Pbca HfO<sub>2</sub> doped with 6.25% Al on the cation sublattice, with 1.56% charge-compensating plus 1.56% uncompensated vacancies on the O sublattice, fully relaxed, single Hf<sub>30</sub>Al<sub>2</sub>O<sub>62</sub> SQS | PBEsol (remark: not checked against measurements) | energy above the polar orthorhombic phase (Pca2_1) 12.2 meV per formula unit
P42/nmc-phase HfO<sub>2</sub> whose cation sites are 6.25% Sm and whose O sites are 1.56% vacant, the vacancies compensating the dopant, fully relaxed, single Hf<sub>30</sub>Sm<sub>2</sub>O<sub>63</sub> SQS | r2SCAN+rVV10 (remark: this method missed its lab check; the tetragonal cell is distorted, and is tetragonal only on average) | energy above the polar orthorhombic phase (Pca2_1) 38.6 meV per formula unit